Simulation summary

DD-r2SCAN predicts that the oxygen vacancy (V_{O}) in ferroelectric orthorhombic hafnium dioxide (O site with Hf coordination number 4 and average bond distance 2.18 Å, supercell moment 1 μB for charge +1, 0 μB for charge 0, metastable atomic arrangement for charge +1) (remark: such barriers missed their lab check, and real ones can be far lower) has a classical activation energy for electron capture at charge +1, from the CC diagram of 0.65 eV and a Marcus activation energy for electron capture by the defect in charge state +1 of 0.53 eV.
hybrid DFT (HSE06) gives silicon on the nitrogen site next to the nitrogen vacancy (Si_{N}–V_{N}) in beta-trisilicon tetranitride (3-fold Si-coordinated N site (mean distance 1.73 Å) and 3-fold Si-coordinated N site (mean distance 1.74 Å), total magnetic moment 1 μB for q = +1 and 0 μB for q = 0, metastable configuration for q = +1) (remark: such barriers missed their lab check, and real ones can be far lower) a classical barrier for hole capture at charge state 0 (configuration-coordinate diagram) of 0.21 eV and a Marcus barrier for hole capture in charge state 0 of 0.08 eV.
hybrid DFT (HSE06) predicts that a sulfur substitutional next to interstitial nickel (S_{Si}–Ni_{i}) in elemental silicon (total spin moment of 1 μB in the +1 charge state and 0 μB in the 0 charge state, with a metastable structure in the +1 charge state) (remark: it has rearranged away from the named sites; from an extrapolated curve; such barriers missed their lab check, and real ones can be far lower) has a classical barrier for hole capture at charge state 0 (configuration-coordinate diagram) of 0.19 eV.
HISS gives interstitial Rh in wurtzite GaN [P63mc] (net spin 0 μB at charge +3 and 1 μB at charge +2) (remark: from an extrapolated curve; such barriers missed their lab check, and real ones can be far lower) a classical activation energy for electron capture at charge +3, from the CC diagram of 1.54 eV.